Computed values

DD-r2SCAN predicts that As on Si's site next to P on Si's site in 4H-SiC (P63mc) (in its lowest form at each charge) (remark: the pair may not be bound; not checked against measurements) has a lowest principal value of the elastic dipole (positive if it expands the crystal) (charge +2, Fermi level at the valence band top) of -6.2 eV, a middle principal value of the elastic dipole (positive if it expands the crystal) (charge +2, Fermi level at the valence band top) of 1.9 eV and a highest principal value of the elastic dipole (positive if it expands the crystal) (charge +2, Fermi level at the valence band top) of 2.2 eV.

DFT (r2SCAN) gives the N_O-N_O associate in dicopper oxide (Pn-3m) (energetically preferred configuration in each charge state) (remark: the spin is unsure; the supercell may bias an open shell's anisotropy; not checked against measurements) a lowest principal value of the elastic dipole (positive if it expands the crystal) (charge 0) of -2.9 eV, a middle principal value of the elastic dipole (positive if it expands the crystal) (charge 0) of -2.8 eV and a highest principal value of the elastic dipole (positive if it expands the crystal) (charge 0) of -0.5 eV.

DD-r2SCAN gives the S_As-Cu_Ga associate in zincblende gallium(III) arsenide (F-43m) (energetically preferred configuration in each charge state) a lowest principal value of the elastic dipole (positive if it expands the crystal) (charge 0) of -8.4 eV, a middle principal value of the elastic dipole (positive if it expands the crystal) (charge 0) of -2.5 eV and a highest principal value of the elastic dipole (positive if it expands the crystal) (charge 0) of -2.3 eV.

hybrid DFT (HSE06) gives the Cr_i defect in ferroelectric orthorhombic hafnium dioxide (lowest-energy structure on the migration pathway) (remark: the supercell may bias an open shell's anisotropy; not checked against measurements) a lowest principal value of the elastic dipole (positive if it expands the crystal) (charge 0) of 12.2 eV, a middle principal value of the elastic dipole (positive if it expands the crystal) (charge 0) of 15.2 eV and a highest principal value of the elastic dipole (positive if it expands the crystal) (charge 0) of 17.4 eV.

DFT (r2SCAN) gives the Sc_Al-C_N associate in wurtzite aluminium nitride (P63mc) (energetically preferred configuration in each charge state) (remark: not checked against measurements) a lowest principal value of the elastic dipole (positive if it expands the crystal) (charge 0) of 6.8 eV, a middle principal value of the elastic dipole (positive if it expands the crystal) (charge 0) of 17.2 eV and a highest principal value of the elastic dipole (positive if it expands the crystal) (charge 0) of 17.2 eV.

DFT (r2SCAN) gives the V_Ga-Mn_Ga associate in hexagonal gallium(III) nitride (energetically preferred configuration in each charge state) (remark: the spin is unsure; not checked against measurements) a lowest principal value of the elastic dipole (positive if it expands the crystal) (charge +1, Fermi level at the valence band top) of -2.4 eV, a middle principal value of the elastic dipole (positive if it expands the crystal) (charge +1, Fermi level at the valence band top) of 0.5 eV and a highest principal value of the elastic dipole (positive if it expands the crystal) (charge +1, Fermi level at the valence band top) of 5.3 eV.

hybrid DFT (HSE06) gives the V_Al-Y_Al associate in alpha-aluminium oxide (R-3c) (energetically preferred configuration in each charge state) (remark: not checked against measurements) a lowest principal value of the elastic dipole (positive if it expands the crystal) (charge -3, Fermi level at the valence band top) of 21.7 eV, a middle principal value of the elastic dipole (positive if it expands the crystal) (charge -3, Fermi level at the valence band top) of 33.1 eV and a highest principal value of the elastic dipole (positive if it expands the crystal) (charge -3, Fermi level at the valence band top) of 43.7 eV.

hybrid DFT (HSE06) predicts that the V_Zr-Ta_Zr associate in monoclinic zirconium oxide (P21/c) (energetically preferred configuration in each charge state) (remark: not checked against measurements) has a lowest principal value of the elastic dipole (positive if it expands the crystal) (charge -3, Fermi level at the valence band top) of -5.4 eV, a middle principal value of the elastic dipole (positive if it expands the crystal) (charge -3, Fermi level at the valence band top) of 1.0 eV and a highest principal value of the elastic dipole (positive if it expands the crystal) (charge -3, Fermi level at the valence band top) of 12.0 eV.

hybrid DFT (HSE06) predicts that Ag on Zn's site next to Al on Zn's site in wurtzite ZnO (P63mc) (in its lowest form at each charge) (remark: not checked against measurements) has a lowest principal value of the elastic dipole (positive if it expands the crystal) (charge 0) of 3.0 eV, a middle principal value of the elastic dipole (positive if it expands the crystal) (charge 0) of 3.1 eV and a highest principal value of the elastic dipole (positive if it expands the crystal) (charge 0) of 4.5 eV.

DFT (r2SCAN) gives C on O's site next to S on O's site in beta-Ga2O3 (C2/m) (in its lowest form at each charge) (remark: not checked against measurements) a lowest principal value of the elastic dipole (positive if it expands the crystal) (charge 0) of 7.9 eV, a middle principal value of the elastic dipole (positive if it expands the crystal) (charge 0) of 19.6 eV and a highest principal value of the elastic dipole (positive if it expands the crystal) (charge 0) of 23.7 eV.

DFT-PBEsol predicts that the Sb_i defect in cubic indium(III) phosphide (F-43m) (lowest-energy structure on the migration pathway) (remark: a rival form or path lies close; the same calculation in r2SCAN missed its lab check) has a lowest principal value of the elastic dipole (positive if it expands the crystal) (charge +1, Fermi level at the valence band top) of 8.8 eV, a middle principal value of the elastic dipole (positive if it expands the crystal) (charge +1, Fermi level at the valence band top) of 14.5 eV and a highest principal value of the elastic dipole (positive if it expands the crystal) (charge +1, Fermi level at the valence band top) of 21.7 eV.

hybrid DFT (HSE06) predicts that the Ga_Ge-Al_Ge associate in rutile germanium oxide (energetically preferred configuration in each charge state) (remark: the supercell may bias an open shell's anisotropy; not checked against measurements) has a lowest principal value of the elastic dipole (positive if it expands the crystal) (charge -1, Fermi level at the valence band top) of 1.5 eV, a middle principal value of the elastic dipole (positive if it expands the crystal) (charge -1, Fermi level at the valence band top) of 6.4 eV and a highest principal value of the elastic dipole (positive if it expands the crystal) (charge -1, Fermi level at the valence band top) of 8.0 eV.

DFT (r2SCAN) predicts that the Se_Si-Se_Si associate in diamond cubic elemental silicon (energetically preferred configuration in each charge state) has a lowest principal value of the elastic dipole (positive if it expands the crystal) (charge +2, Fermi level at the valence band top) of 1.9 eV, a middle principal value of the elastic dipole (positive if it expands the crystal) (charge +2, Fermi level at the valence band top) of 1.9 eV and a highest principal value of the elastic dipole (positive if it expands the crystal) (charge +2, Fermi level at the valence band top) of 18.4 eV.

DFT (r2SCAN) gives the Si_Hf-B_Si associate in hafnon (hafnium orthosilicate) (energetically preferred configuration in each charge state) (remark: not checked against measurements) a lowest principal value of the elastic dipole (positive if it expands the crystal) (charge -1, Fermi level at the valence band top) of -28.7 eV, a middle principal value of the elastic dipole (positive if it expands the crystal) (charge -1, Fermi level at the valence band top) of -21.5 eV and a highest principal value of the elastic dipole (positive if it expands the crystal) (charge -1, Fermi level at the valence band top) of -8.9 eV.

DFT-PBEsol gives the Al_i defect in zincblende zinc(II) sulfide (F-43m) (lowest-energy structure on the migration pathway) (remark: a rival form or path lies close; not checked against measurements) a lowest principal value of the elastic dipole (positive if it expands the crystal) (charge +1, Fermi level at the valence band top) of 7.2 eV, a middle principal value of the elastic dipole (positive if it expands the crystal) (charge +1, Fermi level at the valence band top) of 11.7 eV and a highest principal value of the elastic dipole (positive if it expands the crystal) (charge +1, Fermi level at the valence band top) of 11.7 eV.

DFT (r2SCAN) gives the V_N-As_N associate in θ-tantalum mononitride (P-6m2) (lowest-energy structure on the migration pathway) (remark: a rival form or path lies close; a doubtful electronic state; not checked against measurements) a lowest principal value of the elastic dipole (positive if it expands the crystal) of 30.6 eV, a middle principal value of the elastic dipole (positive if it expands the crystal) of 30.6 eV and a highest principal value of the elastic dipole (positive if it expands the crystal) of 31.5 eV.

DFT (r2SCAN) predicts that F on O's site next to La on Hf's site in HfZrO4 (Pc) (an ordered alloy, in its lowest form at each charge) (remark: not checked against measurements) has a lowest principal value of the elastic dipole (positive if it expands the crystal) (charge -2, Fermi level at the valence band top) of 16.0 eV, a middle principal value of the elastic dipole (positive if it expands the crystal) (charge -2, Fermi level at the valence band top) of 24.7 eV and a highest principal value of the elastic dipole (positive if it expands the crystal) (charge -2, Fermi level at the valence band top) of 34.4 eV.

hybrid DFT (HSE06) gives the N_O-Ge_Si associate in α-quartz silicon dioxide (P3221) (energetically preferred configuration in each charge state) (remark: the supercell may bias an open shell's anisotropy; not checked against measurements) a lowest principal value of the elastic dipole (positive if it expands the crystal) (charge +1, Fermi level at the valence band top) of -1.0 eV, a middle principal value of the elastic dipole (positive if it expands the crystal) (charge +1, Fermi level at the valence band top) of 1.4 eV and a highest principal value of the elastic dipole (positive if it expands the crystal) (charge +1, Fermi level at the valence band top) of 2.2 eV.

DD-r2SCAN predicts that the H_i-Ge_Y associate in cubic yttrium(III) oxide (Ia-3) (energetically preferred configuration in each charge state) (remark: not checked against measurements) has a lowest principal value of the elastic dipole (positive if it expands the crystal) (charge 0) of 4.1 eV, a middle principal value of the elastic dipole (positive if it expands the crystal) (charge 0) of 7.0 eV and a highest principal value of the elastic dipole (positive if it expands the crystal) (charge 0) of 9.7 eV.

DFT (r2SCAN) predicts that the N_O-N_O associate in disilicon dinitride oxide (Cmc21) (energetically preferred configuration in each charge state) (remark: not checked against measurements) has a lowest principal value of the elastic dipole (positive if it expands the crystal) (charge +2, Fermi level at the valence band top) of 0.8 eV, a middle principal value of the elastic dipole (positive if it expands the crystal) (charge +2, Fermi level at the valence band top) of 2.5 eV and a highest principal value of the elastic dipole (positive if it expands the crystal) (charge +2, Fermi level at the valence band top) of 15.3 eV.

DD-r2SCAN predicts that a vacancy of Te next to interstitial H in zinc-blende CdTe (F-43m) (in its lowest form at each charge) (remark: not checked against measurements) has a lowest principal value of the elastic dipole (positive if it expands the crystal) (charge +1, Fermi level at the valence band top) of -4.4 eV, a middle principal value of the elastic dipole (positive if it expands the crystal) (charge +1, Fermi level at the valence band top) of 1.5 eV and a highest principal value of the elastic dipole (positive if it expands the crystal) (charge +1, Fermi level at the valence band top) of 2.0 eV.

hybrid DFT (HSE06) gives the B_i defect in fluorite calcium difluoride (lowest-energy structure on the migration pathway) (remark: a rival form or path lies close; the supercell may bias an open shell's anisotropy; not checked against measurements) a lowest principal value of the elastic dipole (positive if it expands the crystal) (charge -1, Fermi level at the valence band top) of 9.5 eV, a middle principal value of the elastic dipole (positive if it expands the crystal) (charge -1, Fermi level at the valence band top) of 14.3 eV and a highest principal value of the elastic dipole (positive if it expands the crystal) (charge -1, Fermi level at the valence band top) of 14.3 eV.

hybrid DFT (HSE06) gives the Cr_i defect in wurtzite beryllia (P63mc) (lowest-energy structure on the migration pathway) (remark: the supercell may bias an open shell's anisotropy; not checked against measurements) a lowest principal value of the elastic dipole (positive if it expands the crystal) (charge 0) of 24.4 eV, a middle principal value of the elastic dipole (positive if it expands the crystal) (charge 0) of 24.8 eV and a highest principal value of the elastic dipole (positive if it expands the crystal) (charge 0) of 41.0 eV.

DD-r2SCAN predicts that the V_Se-In_Zn associate in cubic zinc(II) selenide (energetically preferred configuration in each charge state) (remark: not checked against measurements) has a lowest principal value of the elastic dipole (positive if it expands the crystal) (charge -1, Fermi level at the valence band top) of -9.5 eV, a middle principal value of the elastic dipole (positive if it expands the crystal) (charge -1, Fermi level at the valence band top) of -8.3 eV and a highest principal value of the elastic dipole (positive if it expands the crystal) (charge -1, Fermi level at the valence band top) of -1.2 eV.

DD-r2SCAN predicts that P on Te's site next to a vacancy of Zn in ZnTe (F-43m) (in its lowest form at each charge) (remark: the pair may not be bound; not checked against measurements) has a lowest principal value of the elastic dipole (positive if it expands the crystal) (charge -3, Fermi level at the valence band top) of -9.8 eV, a middle principal value of the elastic dipole (positive if it expands the crystal) (charge -3, Fermi level at the valence band top) of -9.8 eV and a highest principal value of the elastic dipole (positive if it expands the crystal) (charge -3, Fermi level at the valence band top) of -8.6 eV.